aluminium nitride, Tc$_{Al}$, charge -2, spin 2, about Cs symmetry, nucleus: N with 4 Al at 1.87 to 1.91 Å, 3.4 Å from the atom with the most spin, mean of 2 alike by HSE06 hybrid DFT → principal component of A(¹⁴N) with the smallest absolute value 2.27 MHz, ¹⁴N principal hyperfine coupling constant (middle by magnitude) 2.31 MHz, principal ¹⁴N hyperfine coupling constant of largest magnitude 3.40 MHz, core-polarization correction to the ¹⁴N Fermi-contact hyperfine coupling -0.22 MHz
cubic boron nitride, Si$_{B}$-Vac$_{B}$ pair, charge -1, spin 1/2, about Cs symmetry, nucleus: N with 3 B at 1.47 to 1.48 Å, 2.8 Å from the atom with the most spin, mean of 2 alike by HSE06 hybrid DFT → principal component of A(¹⁴N) with the smallest absolute value 3.05 MHz, ¹⁴N principal hyperfine coupling constant (middle by magnitude) 3.06 MHz, principal ¹⁴N hyperfine coupling constant of largest magnitude 9.86 MHz, core-polarization correction to the ¹⁴N Fermi-contact hyperfine coupling -2.00 MHz
β-trisilicon tetranitride (P6$_{3}$/m, no. 176), Re$_{Si}$, charge +1, spin 1, about Cs symmetry, nucleus: N with 2 Si at 1.73 to 1.74 Å and 1 Re at 1.90 Å, 1.9 Å from the atom with the most spin, mean of 2 alike by HSE06 hybrid DFT → principal component of A(¹⁴N) with the smallest absolute value -2.78 MHz, ¹⁴N principal hyperfine coupling constant (middle by magnitude) -4.45 MHz, principal ¹⁴N hyperfine coupling constant of largest magnitude 5.33 MHz, core-polarization correction to the ¹⁴N Fermi-contact hyperfine coupling -2.94 MHz
sinoite (disilicon dinitride oxide), Cr$_{Si}$, charge -2, spin 2, about C1 symmetry, nucleus: N with 2 Si at 1.65 Å and 1 Cr at 2.02 Å, 2.02 Å from the atom with the most spin by HSE06 hybrid DFT → principal component of A(¹⁴N) with the smallest absolute value -2.54 MHz, ¹⁴N principal hyperfine coupling constant (middle by magnitude) -3.18 MHz, principal ¹⁴N hyperfine coupling constant of largest magnitude -3.32 MHz, core-polarization correction to the ¹⁴N Fermi-contact hyperfine coupling 0.03 MHz
gallium mononitride, In$_{Ga}$-Li$_{Ga}$ pair, charge -1, spin 1/2, about Cs symmetry, nucleus: N with 4 Ga at 1.95 to 1.96 Å, 2.98 Å from the atom with the most spin, mean of 2 alike by HSE06 hybrid DFT → principal component of A(¹⁴N) with the smallest absolute value 1.59 MHz, ¹⁴N principal hyperfine coupling constant (middle by magnitude) 1.63 MHz, principal ¹⁴N hyperfine coupling constant of largest magnitude 9.18 MHz, core-polarization correction to the ¹⁴N Fermi-contact hyperfine coupling -2.42 MHz